1. TaNbN$_2$ (C2/m): rSCAN (remark: doubtful: it includes the strain energy of another functional's geometry) ΔE$_f$ -1.1 eV per atom
2. Cd$_3$Zn$_3$S$_5$Se (Cm), (001) in-plane biaxial strain of -0.5%: Stillinger-Weber (force field) volume per atom 23 Å^3/atom
3. Hg$_2$MgZn$_3$Se$_6$ (P1), ordered, space group P1, 50% unlike pairs: HSE06@PBE calculated bandgap 1.5 eV
4. Hf$_2$ZrC$_3$ (I4/mmm), in the Hf$_2$TaC$_3$ lattice: PBE mean nearest-neighbour (NN) spacing 2.279 Å, average distance from the Zr site to its 6 nearest neighbors 2.296 Å
5. LaCuTi$_2$O$_6$ (P4/mmm): PBEsol volume per atom 11 Å^3/atom
6. Li$_2$TaNbO$_6$ (R3), (0001) in-plane biaxial strain of +0.75%: PBE strain energy 0.572 meV atom⁻¹, mean in-plane stress (negative in compression) 1.586 GPa
7. TlBiSe2 (R-3m), at 1.5 GPa: LAK reciprocal of the direction-averaged inverse hole effective mass 0.239 m_e
8. wurtzite ZnSe (P63mc): GW (G0W0@PBEsol) calculated bandgap 2.4 eV [observed: band gap = 2.8 eV (wurtzite)]
9. HfTiV$_2$N$_4$ (P2/m), +3% biaxial strain parallel to (001), zero out-of-plane strain: PBE calculated bandgap 0.0 eV
10. WSiC$_2$ (P3m1): PBEsol volume per atom 12 Å^3/atom
11. zinc-blende CdTe (F-43m), -2.4% biaxial strain in the (001) plane: WC strain energy 5.321 meV atom⁻¹, mean in-plane stress (negative in compression) -1.054 GPa
12. CsPbBr2I (Amm2), +3% uniaxial strain along [100]: HSE06@PBE calculated direct gap E$_g$,dir 1.994 eV